First-principles data

GaGeSe in R-3m, neutral Ge<sub>i</sub> center, 24-atom cell, chemical potentials of the pure elements by r2SCAN+D3(BJ) (remark: doubtful) -> formation energy 3.07 eV
InSc<sub>4</sub>Y<sub>2</sub>N<sub>7</sub> in C2/m, neutral V<sub>Y</sub> center, 42-atom cell, chemical potentials of the pure elements by AM05 (remark: doubtful: it includes the strain energy of another functional's geometry) -> formation energy 8.82 eV
Ga<sub>2</sub>CdO<sub>4</sub> in P-42m, neutral V<sub>O</sub> center, 28-atom cell, chemical potentials of the pure elements by GGA-PBEsol -> formation energy 3.80 eV
Nb4VN5 in P-6m2, neutral H interstitial, 40-atom cell, from the pure elements by MACE-MPA-0 (machine-learned potential) -> formation energy 0.40 eV